DFT results

r2SCAN+rVV10 predicts that O-adsorbed Ru(0001) (θ = 23.8 O/nm², initially adsorbate-free surface) (0.76 nm² slab cell) (remark: a rebuilt layer, which a real surface needn't reach; r2SCAN+rVV10's magnetism here may be an artefact) has a mean Bader atomic charge qB of added O bonded to 3 neighboring Ru, one or more of them over 0.6 Å higher than the O of -0.90 e and an average distance between added O and its bonded Ru neighbors (3 in all, at least one more than 0.6 Å above it) of 1.956 angstrom. RPBE//rev-vdW-DF2 gives MoO₂(CH₃)Cl* → MoO₂Cl* + CH₃* on Mo(111) (remark: this method puts whole depositions too far uphill) a reaction energy relative to isolated adsorbed species, without coadsorbate interactions of -0.42 eV. hybrid DFT (HSE06) gives Ru on Y's site in YAG (Y3Al5O12) (Ia-3d) a zero-phonon line for electron capture in charge state +1 of 3.99 eV, a Franck-Condon shift dFC for capture of an electron by a center of charge +1 of 0.98 eV, a mean phonon energy ħω for electron capture at q = +1 of 79 meV, a Huang–Rhys factor S (lower bound, electron capture, q = +1) of 12.4, a classical activation energy for non-radiative electron capture by a centre of charge +1 of 2.33 eV and a luminescence peak if a centre of charge +1 captures an electron radiatively of 3.01 eV. HSE06 on r2SCAN geometries predicts that an O atom (neighbours Ga at 1.85 Å (which has 4 O), Zn at 2.01 Å (5 O), Zn at 2.04 Å (4 O), Zn at 2.07 Å (4 O); 2.53 Å from the defect) at interstitial H (charge 0; as H on metal; nearest metals Zn at 1.7 Å, Zn at 1.8 Å, Ga at 3.2 Å, Ga at 3.3 Å and Ga at 3.3 Å) in amorphous gallium zinc oxide with an atomic Ga:Zn ratio of 1:1 (remark: a learned potential made the glass; the structure isn't a minimum in HSE06; this form is never the stable one in HSE06) has a Ns↑ − Ns↓ in the atom's PAW sphere of 0.005 electrons and a p-orbital spin population in the atom's PAW sphere of 0.106 electrons. r2SCAN-D4//ωB97X-D3(BJ) gives the gas-phase dissociative ionization e⁻ + SiH3(OiPr) → SiH2(OiPr)⁺ + H + 2 e⁻ (remark: not checked against measurements) a thermodynamic threshold (T = 0 K) of 10.63 eV. hybrid DFT (HSE06) predicts that interstitial H near the interface of amorphous Al2O3 on amorphous SiO2 (3.5 Å into the amorphous SiO2 from interface 2, bonded to 1 O at charge +1, bonded to 2 Al at charge -1) (remark: one site in one model; its depth differs with its charge) has a net magnetic moment (spin only) in charge state -1 of 0.00 μB, a minimum bond length at the H atom (H–Al bond), charge state -1 of 1.675 angstrom and a partial charge of the hydrogen atom from intrinsic atomic orbitals, charge state -1 of -0.30 e. DFT (r2SCAN) predicts that low-density amorphous InGaZnO₄ (mass density 5.53 g/cm³) containing an F_i defect (q = -1, Zn–F–In bridging fluoride, 1.98 Å to Zn and 2.09 Å to In) (remark: a learned potential made the glass) has a highest harmonic LVM wavenumber of the defect in a rigid host of 461 1/cm and a net charge on that F (Bader partitioning) of -0.79 e. rev-vdW-DF2//r2SCAN+rVV10 predicts that the reaction O-[C3H9Si]* + HfI4 → O-HfI3* + [C3H9Si]I at a full inhibitor layer of (dimethylamino)trimethylsilane (bound by SiMe3(NMe2) + H* → SiC3H9* + C2H7N; 2.8 per nm²), less one molecule per cell, on amorphous SiO₂ with 4.1 OH per 100 Å² of surface (in-plane cell area 1.45 nm²) (remark: not checked against measurements; an unconfirmed saddle; one patch of a glass that a learned potential made; the slab has a lower form) has an ETS − E(separated reactants) of 1.72 eV and an activation barrier relative to the adsorbed state of 2.20 eV. PBEsol on r2SCAN+rVV10 geometries gives F in place of O at the 180° domain wall on (100) in tetragonal PbTiO3 (with a and b clamped to SrTiO3, charge +1, defect at (0, 0.5, 0.5) of the non-polar parent's cell, one defect per 65 Å² of wall) (remark: not checked against measurements; uncorrected for its images' field, which can attract the wall) a defect–domain-wall binding energy (positive = attractive) of 0.078 eV and an absolute energy difference between the two domains of 0.000 eV. LAK on r2SCAN geometries gives an H atom (of a hydroxyl; nearest O at 0.981 and 1.93 Å; its O has Zn at 1.96 Å (which has 4 O), Zn at 2.10 Å (5 O), Zn at 2.13 Å (4 O)) at interstitial H (charge +1; as a hydroxyl; nearest metals Zn at 2.5 Å, Zn at 2.5 Å, Zn at 2.6 Å, Zn at 2.6 Å and Zn at 2.6 Å) in amorphous In-Zn oxide (In:Zn = 1:3) (remark: such values missed their lab check, which had only other elements; a learned potential made the glass; includes a lasting rearrangement of the glass) a quadrupolar coupling C_Q(²H) of 0.240 MHz and an EFG asymmetry parameter η of 0.04. DFT (r2SCAN) gives Na_Hf in monoclinic hafnium(IV) oxide a N_unpaired (q = -1) of 0.0, a N_unpaired (q = -2) of 1 and a N_unpaired (q = -3) of 0.0. ωB97M-V/SMD//B3LYP-D4 gives the intermediate in the aqueous cleavage of the Si-N bond of Si(OH)3-N(CH3)2 (a cluster model of SiCN) by OH⁻ (3 further explicit waters, etchant at 1 mol/L, associative path; at this point: adduct) a Si-N WBO (bond to leaving group) of 0.30, a q_IAO(central Si) of 1.81 e and an IAO charge on the leaving N of -0.47 e. HSE06-D3(BJ)//r2SCAN+rVV10 predicts that the reaction Ga* + 3 F* + 2 NH3(g) → Ga vacancy + GaF3(NH3)2(g) at a top Ga atom (originally bonded to 3 F and 2 O) on fluorinated β-Ga2O3(010), with 11.6 F per nm² (1.37 nm² cell) (remark: not checked against measurements; the surface is metastable, as it has a lower form) has an overall energy of reaction per atom etched of 1.78 eV. DFT (PBEsol) predicts that the bcc Mo(110) / 7.5 F atoms per nm² / CsCl-type NiAl(110) junction (bottom-up sequence, lattice matching 9:6 (surface cells), largest strain 2.5%, in-plane rotation of close-packed rows 16° per successive crystal) (remark: the same calculation in r2SCAN missed its lab check; an idealized interface; the parted faces rebuild; a lower structure may exist) has a W_sep at the weakest cut of 1.76 J/m^2. r2SCAN-D4//ωB97X-D3(BJ) predicts that the gas-phase dissociative electron attachment e⁻ + AlH(OEt) → AlH⁻ + OEt (remark: not checked against measurements; a structure keeps a stray imaginary mode) has a thermodynamic threshold (T = 0 K) of 3.11 eV. RPBE predicts that the (314̄4)-twin boundary in A3-structured Hf (remark: not checked against measurements; may depend on the cell's size) has a work of separation of 2.65 J/m^2. r2SCAN on HSE06 geometries predicts that N_O in zinc monoxide (ZnO) (charge +2, spin 1/2, about Cs symmetry, nucleus: O with 4 Zn at 1.96 to 1.99 Å, 3.28 Å from the atom with the most spin, mean of 2 alike) (remark: this charge is never the stable one) has a ¹⁷O quadrupole coupling constant of -0.71 MHz and a net spin within the atom's Voronoi cell of 0.021 electrons. PBEsol ΔSCF on r2SCAN+rVV10 geometries gives a C atom (in C6H16NSi; bonded to H, N and 2 C; one of 2 alike) of reacted SiH3(NiPr2) (split into C6H16NSi (on Cu) and H (on Cu)) on bare Cu(111) (coverage 1.14 per nm²) (remark: its lab check passed, but had no case like this; other products may be lower; the hole is probably overscreened in this small cell; a charge-transfer final state, so the main line may lie higher) a C 1s core-electron binding energy (CEBE) from EF on a scale anchored to one measured line of 286.07 eV. HISS gives V_O + 2 H near the a-Al₂O₃/a-InGaZn₄O₇ interface (depth in a-Al₂O₃ = 0.2 Å, relative to interface 1) (remark: one site in one model; not checked against measurements) a total energy gain from adding 2 free H atoms, charge state 0 throughout of 5.31 eV. DFT (PBEsol) gives w-AlN with 6.25% Zr and 2.08% compensating vacancies on the cation sublattice (cell and ions relaxed to zero stress, one Al₄₄Zr₃N₄₈ SQS cell, single ferroelectric domain) (remark: not checked against measurements) a piezoelectric constant e33 of 2.20 C/m², a piezoelectric constant e31 of -0.65 C/m², a piezoelectric constant e15 of -0.31 C/m² and a substrate-clamped piezoelectric coefficient (e31,f) of -1.49 C/m². harmonic transition-state theory on rev-vdW-DF2 predicts that Al(CH₃)₃Cl* + Rh(CO)₂* -> Al(CH₃)₂Cl* + Rh(CH₃)(CO)₂* on Al/Rh-terminated RhAl (110) (remark: this method missed its lab check on barriers; a pose with a barely broken bond is lower) has a log10 of the forward rate constant in s⁻¹ at 200 °C, per site at unit coverages of 6.1, a log10 of the forward rate constant in s⁻¹ at 300 °C, per site at unit coverages of 7.5 and a log10 of the forward rate constant in s⁻¹ at 400 °C, per site at unit coverages of 8.4. hybrid DFT (HSE06) gives Mo_Ge in ordered Ge₀.₂₅Si₀.₇₅ (P4̄m2, no. 115) (ordered compound, μi set to the pure elements) (remark: a hybrid suits this metal reservoir poorly; not checked against measurements) a defect formation energy at mid-gap of 2.91 eV, a q minimizing the formation energy E_f(q) at EF = Eg/2 above the VBM of 0.00 e, a defect formation energy ΔHD,q (q = 0, EF = EV) of 2.91 eV and a defect formation energy ΔHD,q (q = -1, EF = EV) of 3.83 eV. r2SCAN-D4//ωB97X-D3(BJ) gives the gas-phase ion-pair formation e⁻ + OEt → C2H5⁺ + O⁻ + e⁻ (parent molecule: ethoxyl radical) (remark: not checked against measurements; a structure keeps a stray imaginary mode) a thermodynamic threshold (T = 0 K) of 10.78 eV. DFT (r2SCAN) predicts that the γ-line for a rigid shift of 1/3[1̄21̄0] on the (101̄1) plane of osmium (Os) (P6₃/mmc, no. 194) (remark: not checked against measurements) has an unstable SFE with both in-plane and out-of-plane relaxation of 1944 mJ/m² and a fraction of the full slip at which the generalized stacking fault energy peaks, also relaxed laterally of 0.46.